formula & space group & case & functional & mean atomic volume [Å^3/atom] \\
\hline
InLa$_{4}$Si$_{4}$Sn & P4/m & - & DFT (r2SCAN) & 26 \\
Ge$_{5}$N$_{8}$Si & Pm & at 5 GPa & DFT (PBE) & 12 \\
Al$_{2}$O$_{6}$SrTi & P4/mmm & - & DFT (PBEsol) & 10 \\
AgH$_{4}$O$_{4}$Sb & P2/m & - & SevenNet-l3i5+D3(BJ) (machine-learned potential) & 11 \\